Be2Zn4S2Te3Se (C2) | r2SCAN+D3(BJ) (remark: doubtful: it includes the strain energy of another functional's geometry) | alloy formation enthalpy from the Imm2 parent compounds BeZn₂SSe₂ and BeZn₂STe₂: 7.937 meV per atom